DFT results

Crystal & Symmetry & Method & Remark & Enthalpy of mixing ΔH$_{mix}$ from the I-4m2 end members CuGa$_{2}$AsSe$_{2}$ and CuGa$_{2}$AsS$_{2}$ [meV per atom] \\
\hline
ordered CuGa$_{2}$AsSe$_{1.5}$S$_{0.5}$ & C2, No. 5 & hybrid DFT (HSE06) & doubtful: it includes the strain energy of another functional's geometry & 0.683 \\